| Compound | Symmetry | Case | Functional | Result |
|---|---|---|---|---|
| Li₂TaNbO₆ (lithium tantalum niobium oxide) | R3, rhombohedral | -1% biaxial strain in the (0001) plane | SevenNet-0 (machine-learned potential) | energy relative to the unstrained structure 1.304 meV per atom; average of the two in-plane principal stresses (tension taken as positive) -1.946 GPa |
| Mo₂SSe₃ | - | 2D sheet, +0.75% biaxial strain in its plane | DFT (PBEsol) | energy relative to the unstrained structure 1.579 meV per atom; average in-plane stress (tensile positive) 1.101 N/m |
| Zn₂PCl | P3m1, trigonal | +0.75% biaxial strain in the (0001) plane | PBE+D3(BJ) | energy relative to the unstrained structure 0.673 meV per atom; average of the two in-plane principal stresses (tension taken as positive) 1.011 GPa |
| BiTaO4 | I41/amd | -1% uniaxial strain along [001] | PET-OMAD-S+D3(BJ) (machine-learned potential) | energy relative to the unstrained structure 0.962 meV per atom; σ_uniaxial (tensile > 0) -1.980 GPa |